the reaction MoO(OH)I2* + H* → MoOI2* + H2O* on Mo(321) / harmonic transition-state theory on r2SCAN+rVV10//rev-vdW-DF2 (remark: the same calculation in rev-vdW-DF2 missed its lab check on barriers; a bond is so stretched that an adsorbate may be little more than its pieces; the path may rise further; the barrier may be far too high, as the path may not begin at the reactant's lowest pose; only an estimate, as no saddle converged) / log10 of the forward rate constant in s⁻¹ (200 °C, per site at unit coverages) -8.7 / log10 of the forward rate constant in s⁻¹ (300 °C, per site at unit coverages) -4.9 / log10 of the forward rate constant in s⁻¹ (400 °C, per site at unit coverages) -2.2 / log10 of the backward rate constant in s⁻¹ (300 °C, per site at unit coverages) 5.4
the reaction CH3C(C)C(CH2)CH3* → CH3C(CH2)C(C)CH2* + H* on Ru(10-15) / harmonic transition-state theory on RPBE//rev-vdW-DF2 / log10 of the forward rate constant in s⁻¹ (200 °C) 12.3 / log10 of the forward rate constant in s⁻¹ (300 °C) 12.4 / log10 of the forward rate constant in s⁻¹ (400 °C) 12.4 / log10 of the backward rate constant in s⁻¹ (300 °C, per site at unit coverages) 7.9